{"compound": "Li adatom on a free-standing 1H-MoTe2 monolayer with a V_Te2 column vacancy (top and bottom Te of the same column missing)", "method": "HSE06+rVV10 on r²SCAN+rVV10 geometries", "remark": "not checked against measurements", "barrier to cross the sheet from its landing position [eV]": 1.39}
{"compound": "GeH4 adsorbed on Cl-terminated Ge(100)-(2×1) with one Cl per dimer atom", "system": "coverage 0.78 per nm², intact", "method": "HSE06-D3//r²SCAN+rVV10", "remark": "not checked against measurements", "energy of adsorption, negative when adsorption is favorable [eV]": -0.19}
{"compound": "Mo (110), bare", "system": "reaction Ru(EtCp)(dmpd) → C14H19Ru* + H* (by C-H scission; Ru(EtCp)(dmpd) = (2,4-dimethylpentadienyl)(ethylcyclopentadienyl)ruthenium), 1.12 nm² cell", "method": "rev-vdW-DF2//r²SCAN+rVV10", "remark": "not checked against measurements", "ΔE_rxn (separated reactants → adsorbed products) [eV]": -3.95}
{"compound": "InGaZnO4 in the amorphous phase", "system": "O atom (bonded to 2 Ga and 1 Zn; 2.96 Å from the defect) at an O vacancy holding one H (charge +1; as H on metal; the missing O was bonded to 1 In, 2 Ga and 1 Zn; nearest metals Ga at 1.8 Å, Zn at 2.1 Å, In at 2.3 Å, Ga at 2.3 Å and Ga at 3.4 Å)", "method": "LAK on r²SCAN geometries", "remark": "such values missed their lab check; a learned potential made the glass", "¹⁷O quadrupolar coupling constant C_Q [MHz]": 5.67}
{"compound": "SiO2/Si(110) interface", "system": "O atom (bonded to 2 Si at 1.58 to 1.80 Å with an angle of 132°; 0.0 Å from the defect's centre; 5.8 Å into the amorphous SiO2 from the interface) at an O dangling bond (backed by one Si) (charge -1; 5.8 Å into the amorphous SiO2 from the interface) in a stack", "method": "HSE06 ΔSCF", "remark": "atoms' shifts narrowly missed their lab check; one small model of the interface; atoms move off their sites", "O 1s binding energy shift relative to the average inside the defect-free amorphous SiO2 [eV]": -2.53}
{"compound": "Si nitride Si-N bond cleavage by F⁻ (Si(OH)3-NH2 cluster, water as solvent)", "system": "2 further explicit waters, etchant at 1 mol/L, associative path", "method": "LC-ωPBE-D3(BJ)/SMD//B3LYP-D4", "remark": "this method missed its lab check", "free energy of the pre-reaction complex with respect to the isolated reactants at 25 °C [kJ/mol]": 8.3, "Gibbs free energy of the first transition state (Si-F bond formation) relative to the separated reactants at 25 °C [kJ/mol]": 41.6, "G(first intermediate, adduct) − G(separated reactants) at 25 °C [kJ/mol]": 24.5, "Gibbs free energy of the second transition state (H transfer) relative to the separated reactants at 25 °C [kJ/mol]": 37.3, "G(INT2, adduct) − G(separated reactants) at 25 °C [kJ/mol]": 25.5, "free energy of adduct intermediate IM3 with respect to the isolated reactants at 25 °C [kJ/mol]": 11.4}
{"compound": "Be and Ge co-doped wurtzite AlN (25% and 25% of cation sites, respectively)", "system": "stress-free, one quasi-random Al24Be12Ge12N48 cell", "method": "r²SCAN", "remark": "not checked against measurements", "lattice parameter a [angstrom]": 3.048, "c-axis lattice parameter [angstrom]": 4.924}
{"compound": "Ru (0001), bare", "system": "tetrakis(dimethylamido)hafnium adsorbed on a full inhibitor layer of ethanol (bound by EtOH → C2H5O* + ½ H2; 5.7 per nm²), 1.57 nm² cell", "method": "r²SCAN+rVV10", "nearest-neighbor distance from the molecule's Hf to inhibitor H [angstrom]": 3.23, "Hf height of the precursor above the pristine layer's top heavy atom [angstrom]": 3.3, "total Bader charge of the adsorbed molecule [e]": 0.01}
{"compound": "organosilicate glass (SiCOH) with 25% of its bridges as Si-CH2-Si (Si32C16O48H32 model)", "system": "reaction Si-C + HCl → Si-Cl + H-C of one molecule with one Si-C bond, at one 1.87 Å bond picked for a low transition state, with the attacked Si bonded to 2 O and 2 C, and the leaving C to 2 H and 2 Si at angles of 109°, 110° and 111° to the bond", "method": "PBE0-D3(BJ) on r²SCAN+rVV10 geometries", "remark": "the same calculation in r2SCAN+rVV10 missed its lab check on reaction energies; the glass is a bond-switching model", "reaction energy relative to the gas-phase molecule and the pristine glass (negative = exothermic) [eV]": -0.06}
{"compound": "the reactant complex of the gas-phase oxidative addition Ru(PhEt) + HCl → RuH(PhEt)Cl", "system": "triplet; PhEt: ethylbenzene", "method": "ωB97X-D3(BJ)", "r_Cl–H (bond cleaved in the reaction) [angstrom]": 1.29, "Mayer bond order of the reaction's scissile Cl–H bond": 0.94, "d(Ru–Cl) for the bond formed by the reaction [angstrom]": 2.47, "Mayer bond order of the new Ru–Cl bond made by the reaction": 0.36, "d(Ru–H) for the bond formed by the reaction [angstrom]": 3.12, "Mayer bond order of the new Ru–H bond made by the reaction": 0.00}
{"compound": "clean Si(001)-2x1", "system": "reaction H2O(g) → OH* + H* (dissociative adsorption) at neighbouring atoms of two dimers in one row (bare Ge and bare Ge), 2.36 nm² cell", "method": "HSE06-D3(BJ)//r²SCAN+rVV10", "remark": "not checked against measurements; a state with two lone dangling bonds may have a lower, spin-polarized form", "E_rxn (product vs. separated reactants) [eV]": -0.98}
{"compound": "Cu self-diffusion along the coherent interface of Cu(111) with two sheets of h-BN", "system": "matched at 1:1 surface cells, rotated by 0°, BN strained by 0.7% and 0.7%", "method": "rev-vdW-DF2", "remark": "the same calculation in r2SCAN missed its lab check; an idealized interface", "total activation energy for diffusion along [-101] [eV]": 1.32, "total activation energy for diffusion along [1-21] [eV]": 1.32, "change in diffusion activation energy from bulk to boundary (direction of lowest activation energy) [eV]": -0.52}